With DFT (PBEsol), we obtain for a V_{Zn}^0 center in SrIrZnO5 in C2/c (32-atom cell) a near-Fermi-level density of states (DOS, window half-width ≈ 0.4 eV) of 0.592 states/eV per atom, a spin polarization around the Fermi energy of 14.38 %, a cell spin magnetic moment of 5.782 μ_B and a largest local magnetic moment (spin contribution) of 0.554 μ_B.
With hybrid DFT (HSE06), we obtain for a Bi_{Se} center (next to 2 Pb and 4 Sn) in PbSnSe2 in P-1 (1 in 12) a calculated occupied-unoccupied gap of 0.000 eV.
With hybrid DFT (HSE06), we obtain for Ge-site vanadium in germanium oxide (GeO2) in I4/m (12.5% V) a calculated occupied-unoccupied gap of 3.081 eV, a cell spin magnetic moment of 1 μ_B and a largest local magnetic moment (spin contribution) of 0.847 μ_B.
With r2SCAN+D3(BJ), we obtain for a 2D form of ordered In0.5Ga0.5S0.5Te0.5 in P-3m1 (3 layers) (remark: doubtful) an E_vac − E_VBM of 5.20 eV.
Calculations on a Cl_{O} center in NiC4N2H8O4 in C2/m (1 in 8) with r2SCAN+rVV10 yield a cell spin magnetic moment of 5 μ_B and a largest local magnetic moment (spin contribution) of 1.674 μ_B.
Calculations on KRbAsOF5 in Imm2 with revTPSS (remark: doubtful: it includes the strain energy of another functional's geometry) yield a mixing energy relative to Rb2AsOF5 and K2AsOF5 in the I4mm structure of 2.576 meV atom⁻¹.
With DFT (PBEsol), we obtain for Cs2SrSn2S4 in C2/m a lowest Γ-point phonon frequency excluding acoustic modes (imaginary reported as negative) of 23.08 cm⁻¹.
With DFT (r2SCAN), we obtain for Ba6IrO2 in C2/m a cell parameter a of 15.05 angstrom, a lattice parameter b of 4.425 angstrom, a c of 12.30 angstrom, a ρ of 4.286 g cm⁻³, a ⟨d_NN⟩ of 2.660 angstrom and an angle between the a and c axes of the conventional cell of 97.53 deg.